{"compound": "wurtzite gallium mononitride", "system": "interstitial F atom, q = +1, point group C1", "method": "RPBE at r2SCAN's lattice", "bond length r(F–N) in the defect centre [Å]": 1.530}
{"compound": "am-SiO2 with a surface OH concentration of 4.1 per nm²", "system": "F atom (in FN; bonded to N; accepting an H bond from O) of reacted NF3 (split into FNO (with O from the slab, with no bond to the surface) and 2 × F (on Si)), coverage = 0.69/nm2", "method": "r2SCAN+rVV10", "remark": "one small patch, and a learned potential made the glass; the surface is metastable, as it has a lower form; other products may be lower", "r(F-N) [Å]": 1.64, "r(H···A) as hydrogen-bond acceptor from O–H [Å]": 1.67, "height along the surface normal, measured from the adsorbate-free slab's topmost heavy atom [Å]": 1.1}
{"compound": "β-Si3N4(0001) with 6.0 NH2 and 6.0 NH per nm²", "system": "F atom (bonded to N of the surface) of reacted F2 (split into FH2N (with NH2 from the slab, with no bond to the surface) and F (on Si)), coverage 0.67 per nm²", "method": "r2SCAN+rVV10", "remark": "other products may be lower", "F–N bond length to the surface [Å]": 1.45, "height along the surface normal, measured from the adsorbate-free slab's topmost heavy atom [Å]": 1.7}